Crystal, Space group, Case, Functional, Lattice constant a [Å], Lattice constant c [Å], Mean distance from the doped site to its 6 nearest neighbours [Å], Change in volume per atom [%]
ZrHf2Ba3O9, "P-3m1, trigonal", "bismuth atom occupying a hafnium lattice site (Bi_Hf), substitution level 1/6", DFT-r2SCAN, 5.953, 7.288, 2.195, 1.630